First-principles data

| compound | symmetry | case | method | remark | result |
|---|---|---|---|---|---|
| the aqueous cleavage of the Hf-O bond of Hf(OH)3-OHf(OH)3 (a cluster model of HfO2) by OH⁻ | - | no further explicit waters, etchant at 1 mol/L, hydrolysis | ωB97M-V/SMD//B3LYP-D4 | this method missed its lab check; the metal has fewer neighbors than in many solids, so may react far more easily than its film; the metal may hold too few waters; with so few waters the separated reactants lie too high, so the etchant seems too reactive; ωB97M-V's barriers on metals are below measured ones; forms with a further bridge, which can be much lower, were left out | Δ‡G at 25 °C (greatest increase from the reactants or any preceding local minimum) 99.7 kJ mol⁻¹; log10 of the Eyring rate constant per bond (s⁻¹) at 25 °C and 1 M etchant -4.7 |
| gas-phase reaction MoCl5 + HOSiH2OSiH2OH → Mo(OSiH2OSiH2OH)Cl4 + HCl | - | second reactant: a molecular model of a pair of neighbouring silanols; surface modeled: silica | r²SCAN-D4//ωB97X-D3(BJ) | not checked against measurements; a proton relay through the neighboring OH wasn't searched, and can be far lower | enthalpy of activation at 298 K (doublet pathway, from separated reactants) -16.2 kJ mol⁻¹ |
| H-terminated Si(111) with one H per top-layer Si atom | - | etch step (*Si)SiF3 + HF(g) → *SiH + SiF4(g) (HF breaking the last Si-Si back bond; once the site has reacted with 2 HF), surface unit cell of 1.15 nm² | RPBE//r²SCAN+rVV10 | r2SCAN+rVV10 missed its lab check on barriers | E(TS) − E(adsorbed state) 1.80 eV; energy of the transition state relative to the isolated reactants 1.77 eV; reverse barrier from the adsorbed products 3.54 eV |
| Mo(110)-(2×1)-O (θ = 1/2, 3-fold hollow sites) | - | C atom (bonded to 3 H and In; C-In 2.18 Å; one of 2 alike) of intact adsorbed InMe3, θ = 0.89 nm⁻² | RPBE ΔSCF on r²SCAN+rVV10 geometries | not checked against measurements; at best metastable, as a reacted form is lower | C 1s core-electron binding energy shift (ΔCEBE) from C attached to 3 H and one In in gaseous Me3In, with the substrate's pre-adsorption work function φ added -1.58 eV |
| α-gallium mononitride | - | Mn$_{Ga}$, total spin moment of 2 μB in the +2 charge state and 3 μB in the +1 charge state | DD-r²SCAN | - | (2+/+) thermodynamic transition level above the valence band edge 0.59 eV; (2+/+) thermodynamic transition level below the conduction band edge 3.10 eV |
| amorphous InGaZnO4 (cooled at 270 K/ps) | - | O atom (bonded to 2 In and 1 Zn at 1.94 to 2.17 Å), defect-free, quenched sample 8 | LAK on r²SCAN geometries | such values missed their lab check; a learned potential made the glass | NQCC C_Q for ¹⁷O 3.96 MHz |
| amorphous In-Ga-Zn oxide (In:Ga:Zn = 2:2:1) | - | O atom (bonded to 1 In and 2 Ga; 3.73 Å from the defect) at interstitial H (charge -1; as a hydroxyl; nearest metals Zn at 2.4 Å, Ga at 2.5 Å, In at 2.5 Å, In at 3.0 Å and Ga at 3.2 Å) | HSE06 on r²SCAN geometries | such values missed their lab check; a learned potential made the glass; it may ionize in a larger cell; metals trap two of the electrons, and in HSE06 such forms are almost never as stable as charge +1; the sign means little, as η is near 1 | NQCC C_Q for ¹⁷O 4.10 MHz |
| elementary step CH$_{3}$NH* → CH$_{3}$* + NH* on RhAl(110) with mixed Al/Rh termination | - | - | r²SCAN+rVV10//rev-vdW-DF2 | the same calculation in rev-vdW-DF2 missed its lab check | E$_{a}$ from the adsorbed reactant 1.71 eV |
| ZrO$_{2}$ in the polar orthorhombic Pca2_1 structure with Ga replacing 3.12% and Sc replacing 3.12% of the cations, charge-balanced by vacancies on 1.56% of the O sites | - | cell and ions relaxed to zero stress, single Zr$_{30}$GaScO$_{63}$ SQS cell | LDA | not checked against measurements | isotropic aggregate bulk modulus, (K$_{V}$ + K$_{R}$)/2 219 GPa; shear modulus G (VRH) 98 GPa |
| amorphous In-Ga-Zn-O (In:Ga:Zn = 4:1:1) | - | In atom (bonded to 6 O; 3.84 Å from the defect) at an O vacancy holding one H (charge +1; as H on metal; the missing O was bonded to 2 In, 1 Ga and 1 Zn; nearest metals Ga at 2.0 Å, Zn at 2.2 Å, In at 2.4 Å, In at 2.6 Å and In at 2.8 Å) | HSE06 on r²SCAN geometries | such values missed their lab check, which had only other elements; a learned potential made the glass | ¹¹⁵In quadrupolar coupling constant C_Q 355 MHz |
| bare cubic TaN(100), distorted versus amorphous SiO2 with 4.1 OH per nm² | - | initial uptake of HfI4 with no inhibitor, p$_{precursor}$ = 10 Pa | transition-state theory on rev-vdW-DF2//r²SCAN+rVV10 (no better than guessing on published processes) | this method missed its lab check on sticking probabilities; first steps on ideal surfaces, not a film's selectivity; one patch of a glass that a learned potential made; the reference surface relaxed to a lower form; the slab has a lower form; this approach missed its lab check on selectivity; uptake on TaN(100) may be too high | base-10 logarithm of the TaN(100)-to-SiO$_{2}$ uptake rate ratio at 150 °C 0.0; base-10 logarithm of the TaN(100)-to-SiO$_{2}$ uptake rate ratio at 250 °C 0.0; base-10 logarithm of the TaN(100)-to-SiO$_{2}$ uptake rate ratio at 350 °C 0.2 |
| the gas-phase dissociative ionization e⁻ + AsHI → AsI⁺ + H + 2 e⁻ | - | - | r²SCAN-D4//ωB97X-D3(BJ) | not checked against measurements | thermochemical reaction threshold ΔE(0 K) 11.21 eV |
| gaseous TaO2F⁺ | - | doublet, cation of: fluorodioxotantalum | ωB97X-D3(BJ) | - | Ta Hirshfeld charge 1.41 e; lowest net atomic charge on O from Hirshfeld population analysis -0.20 e; highest net charge on an individual oxygen atom from Hirshfeld population analysis -0.07 e; F Hirshfeld charge -0.14 e; integrated spin density on the Ta atom (Hirshfeld partitioning) -0.08; min. Hirshfeld spin on one O atom 0.25 |
| reaction CuCl* → Cu* + Cl* on Al-terminated θ-CuAl2(001) precovered with 4.1 CH3 per nm² | - | 1.46 nm² surface supercell | r²SCAN+rVV10//rev-vdW-DF2 | the same calculation in rev-vdW-DF2 missed its lab check on clean surfaces' barriers; the surface itself rearranges; no saddle, as the path falls straight to the products | maximum energy along the proposed reaction path, relative to the gas-phase reactant -3.69 eV |
| iridium monosilicide (IrSi) | Pnma, #62 | O atoms randomly occupying interstitial sites, c = 6.0/100 per lattice site | PBEsol | - | crystal density 12.5 g/cc; volume change relative to the perfect crystal with the same number of lattice sites (uncertainty at least 0.5 percentage points) 5.3 % |
| Al$_{2}$O$_{3}$ on InGa$_{3}$Zn$_{2}$O$_{8}$ (both amorphous) | - | In atom (bonded to 5 O at 2.07 to 2.46 Å; 0.4 Å into the amorphous InGa3Zn2O8 from the interface) in a stack | r²SCAN ΔSCF on HSE06 geometries | atoms' shifts narrowly missed their lab check; one small model of the interface | In 3d binding energy shift relative to the average inside the amorphous InGa$_{3}$Zn$_{2}$O$_{8}$ 0.10 eV |